DFT results

Crystal  Symmetry  Case  Method  Remark  Result
MgV3Fe8  R3m, No. 160  -  PBEsol  doubtful  total magnetic moment per atom 0.6 Bohr magnetons per atom
C16H14IN3S2  P1  at 6 GPa  r2SCAN+D3(BJ)-ATM  -  computed direct gap Eg,dir 2.643 eV
pyrochlore La2Sn2O7  -  ε_[110] = -3%, uniaxial  HSE06  -  average volume per atom 14 Å^3/atom
Li2EuGeS4  I-42m, No. 121  (100) in-plane biaxial strain of +0.75%  r2SCAN  -  total magnetic moment per atom 0.9 Bohr magnetons per atom
Sc6TeSe  Amm2, No. 38  (001) in-plane biaxial strain of +3%  r2SCAN  -  maximum distance from Sc to its first-shell neighbors 3.448 angstrom; εzz (z normal to the (001) plane) -1.876 %
TaTi2Se6  C2/m, No. 12  -  HSE06+D3(BJ)  -  density of states within about 0.2 eV of the Fermi energy 0.279 states/eV per atom
Mg3SSe2  P3m1, No. 156  -  AM05  -  computed band gap 2.8 eV
Li2CdSi  Fm-3m, No. 225  -  PBEsol  -  mass density 4.186 g/cm3; mean nearest-neighbor separation 2.709 angstrom; unit cell dimension a 6.257 angstrom; average nearest-neighbor distance at the 8-coordinate Si site 2.709 angstrom
C6H15Cl3CuN2O  Pna2_1, No. 33  -  HSE06+D3(BJ)  -  total magnetic moment per atom 0.0 Bohr magnetons per atom
LiAgCrO4  I-4  -  PBEsol  -  mass density 3.832 g/cm3; mean nearest-neighbor separation 1.784 angstrom; unit cell dimension a 4.966 angstrom; unit-cell parameter c 8.111 angstrom; average nearest-neighbor distance at the 4-coordinate Cr site 1.658 angstrom
CrCu3  I4/mmm, No. 139  -  PBEsol+DMFT  -  long-time d-shell moment in the paramagnet (maximum over sites) 4.070 μB; maximum short-time (τ = 0) d-shell moment 4.194 μB
C5H4N2O2  P2_1/m, No. 11  ε_[010] = -2%, uniaxial  HSE06+D3  -  maximum distance from N to its first-shell neighbors 1.332 angstrom; average transverse strain 0.033 %
HgZnSSe  P6_3mc, No. 186  -  vdW-DF-C09  -  electron effective mass m* 0.04 m_e
MgHg2ZnSe4  R3m, No. 160  -  PET-OMat-S (machine-learned potential)  without LO-TO splitting  top zone-centre optical mode 282 cm^-1
K2BiSbO4  C2, No. 5  -  PBEsol  -  frequency of the lowest Γ-point optical mode (negative values denote imaginary frequencies) 61.56 cm^-1; mean clamped-ion dielectric constant 4.175; direction-averaged n(0) 2.043
TiCoCu  I4mm, No. 107  under biaxial strain of +2.4% in the (001) plane, other dimensions fixed  EAM (force field)  doubtful: it relaxed to a cell whose proportions differ from the given one's by over 8%  elastic strain energy 11.61 meV/atom; mean in-plane stress (negative in compression) 5.443 GPa